First-principles data

BEEF-vdW run on SrAl12 (C2/m), Ge-on-Al substitution (Ge_Al) (site 3 of 3), 1 of 24 replaced (remark: doubtful: it includes the strain energy of another functional's geometry) finished: substitution energy = 0.25 eV
optB86b-vdW run on cinnabar CdTe (P3_121), Se-on-Te substitution (Se_Te), 1 of 12 replaced (remark: doubtful: it includes the strain energy of another functional's geometry) finished: substitution energy = -0.29 eV
TM run on In2GaSe3 (C2/m), Cd substituting for In (next to 1 In and 3 Se), 1 in 12 (remark: doubtful: it includes the strain energy of another functional's geometry) finished: substitution energy = 0.99 eV
optB86b-vdW run on Mg6Sn5Bi (C2/m), Sb substituting for Sn (site 3 of 3), 1 in 10 (remark: doubtful: it includes the strain energy of another functional's geometry) finished: substitution energy = 0.04 eV
rVV10 run on Pt3SSe3Te2 (Cm), Bi-on-Te substitution (Bi_Te) (site 2 of 2), 1 of 12 replaced finished: substitution energy = 0.08 eV
SCAN+rVV10 run on ordered In0.5Ga0.5Sb (Pm), Si-on-Sb substitution (Si_Sb) (site 5 of 6), 1 of 12 replaced (remark: doubtful: it includes the strain energy of another functional's geometry) finished: substitution energy = 0.80 eV
r²SCAN+D3(BJ) run on ZrAuGaSn (Pmmm), Tl substituting for Ga, 1 in 8 finished: substitution energy = 0.92 eV
SevenNet-0 (machine-learned potential) run on Cs2RbAlCl6 (Fm-3m), Ba-on-Rb substitution (Ba_Rb), 1 of 4 replaced finished: substitution energy = -2.28 eV
SevenNet-l3i5 (machine-learned potential) run on Sc3SnN2 (P6_3/mmc), O-on-N substitution (O_N), 1 of 12 replaced finished: substitution energy = -2.33 eV
r²SCAN run on MgIrCuAl (F-43m), Ru-on-Ir substitution (Ru_Ir), 1 of 8 replaced finished: substitution energy = 0.78 eV
PET-OMat-S (machine-learned potential) run on Rh2ZnGe (P4/mmm), Ir-on-Rh substitution (Ir_Rh), 1 of 16 replaced finished: substitution energy = 0.58 eV
SOGGA run on CsCu3O2 (P-3m1), Zn-on-Cu substitution (Zn_Cu), 1 of 18 replaced (remark: doubtful: it includes the strain energy of another functional's geometry) finished: substitution energy = 0.90 eV